DFT results

Task: estimate the r²SCAN result for W substituting for Si at the coincidence interface of Si-terminated CoSi2(111) with β-Si3N4(0001) (one solute atom per 0.49 nm², matched at 4:1 surface cells, rotated by 0°, Si3N4 strained by -1.2% and -1.2%) (remark: not checked against measurements; an idealized interface, with no sites tried inside the Si3N4).
Answer: segregation energy from a substitutional site in bulk CoSi2 (negative if bound) (most stable site) -0.13 eV

Task: estimate the r²SCAN result for P substituting for Si at the Σ9 (221)[1-10] symmetric tilt grain boundary in fluorite CoSi2 (Si-site substitution at the site of greatest compression, GB area per solute 1.27 nm²) (remark: not checked against measurements).
Answer: segregation energy from a substitutional site in bulk CoSi2 (negative if bound) -0.28 eV